First-principles data

Crystal; Space group; Case; Functional; Largest persistent d-electron local moment in the paramagnet [Bohr magnetons]; Maximum instantaneous local moment of a d shell [Bohr magnetons]
rhombohedral BiInNi2O6; R3, #146; Sn_Bi, 1 in every 4 substituted; PBEsol+DMFT; 1.633; 1.782